Simulation summary

## V2Tl (I4/mmm), on the lattice of Nb2Tl
DFT-LDA results
near-Fermi-level density of states (DOS, window half-width ≈ 0.2 eV): 1.036 states/eV per atom
average electron speed at the Fermi level: 2.622 10⁵ m/s

## cubic AlScIrPt (F4̄3m, cubic)
r2SCAN+rVV10 results
near-Fermi-level density of states (DOS, window half-width ≈ 0.2 eV): 0.554 states/eV per atom
average electron speed at the Fermi level: 5.416 10⁵ m/s
direction-averaged ωp: 5.881 eV
(ρλ)_avg over directions: 9.384 10⁻¹⁶ Ω m²